First-principles data

HSE06 gives a neutral Ca vacancy in CaPb2Te3 (P-3m1) (24-atom cell) a calculated largest gap near EF of 1.486 eV.
r2SCAN+D3(BJ) predicts that a neutral Te-on-W antisite (next to 5 S and 1 Te) in W2S3Te (P2/m) (24-atom cell) has a calculated largest gap near EF of 0.225 eV.
HSE06 predicts that Zn substituting for Be in BeHgS2 (I-42d) (1 in 8) has a calculated largest gap near EF of 2.405 eV and a calculated HOMO-LUMO gap of 2.405 eV.
HSE06 predicts that an oxygen dopant on a sulfur site in a sheet of ordered MoS₀.₅SeTe₀.₅ (1 of 6 replaced) has a calculated largest gap near EF of 1.822 eV and a calculated HOMO-LUMO gap of 1.822 eV.